- monoclinic ZrO2 (P21/c), Ta on Zr's site next to interstitial H, charge -1, C1 symmetry: DFT-r2SCAN bond length H-Ta (at the defect) 1.795 Å, net spin moment 1 μB